First-principles data

GGA-PBEsol gives AlBN2 in P-4m2 (remark: doubtful: it includes the strain energy of another functional's geometry) a mixing enthalpy with respect to F-43m BN and F-43m AlN of 336.1 meV per atom.
MACE-MPA-0 (machine-learned potential) predicts that Al<sub>3</sub>BN<sub>4</sub> in No. 215 has a mixing enthalpy with respect to F-43m BN and F-43m AlN of 225.3 meV per atom.